DFT results

Formula  Space group  System  Functional  Volume [Å³/atom]
Au₂AgIn₂Sn  P4̄m2  (001) in-plane biaxial strain of -2.25%  PET-OMAD-S (machine-learned potential)  22.4
Ni₂AuGa  P4/mmm  -  SevenNet-0 (machine-learned potential)  13.4
Ca3AgIn2  P4/mmm  -  HSEsol  26.8
ScSb₃Se₄TeS  Pm  -  MACE-MPA-0+D3(BJ) (machine-learned potential)  26.0
KGaPH  P3m1  -  SOGGA11-X  20.2
Rh₅Ni  P4/mmm  -  PBEsol  13.0
Cs₂AgTlCl₄F₂  I4/mmm  -  r2SCANh  26.4
Cu₃AsSeS₃  R3m  -  r2SCAN  19.0
NaSbSe₂  R3̄m  (112̄0) in-plane biaxial strain of -0.75%  PBEsol+D3(BJ)  24.3
BaSiCl₆  Fm3̄m  -  LDA  34.1
TaAuAg  P4/nmm  -  r2SCAN  17.4
K2CdCl4  C2/m  -  r2SCAN  27.2